DD-r2SCAN run on monoclinic gallium sesquioxide, complex formed by a H interstitial and substitutional N on the O site, 3-fold Ga-coordinated O site, mean distance 1.87 Å, total magnetic moment 0 μB for q = +2 and 1 μB for q = +1, metastable configuration for q = +1 (remark: a lower electronic state was found; one charge is never the lowest (negative U); the pair isn't bound at some charges; from an extrapolated curve; such barriers missed their lab check, and real ones can be far lower) finished: classical barrier for electron capture at charge state +2 (configuration-coordinate diagram) = 0.04 eV, electron capture barrier from Marcus theory (initial charge state +2) = 0.01 eV
DD-r2SCAN run on o-hafnium(IV) oxide (space group Pca21), substitutional In on the Hf site, overall spin moment 1 μB when the defect charge is -2, 0 μB when it is -3 (remark: one charge is never the lowest (negative U); the same atoms are lower as another defect; such barriers missed their lab check, and real ones can be far lower) finished: classical barrier for electron capture at charge state -2 (configuration-coordinate diagram) = 0.02 eV, electron capture barrier from Marcus theory (initial charge state -2) = 0.02 eV